Computed values

Task: estimate the DFT-r2SCAN result for ZnCu₄Zr (space group F4̄3m, No. 216).
Answer: heat of formation -0.18 eV per atom

Q: What does r²SCAN+rVV10 give for C₁₄H₁₈N₄O₂ (space group P1̄, No. 2)?
A: The heat of formation is -0.17 eV per atom.

Task: estimate the DFT-r2SCAN result for Au₂Mg₅ (space group Ibam, No. 72).
Answer: heat of formation -0.45 eV per atom

Task: estimate the r²SCAN+rVV10 result for AgLaCaSe₃ (space group P2₁/m, No. 11).
Answer: heat of formation -1.71 eV per atom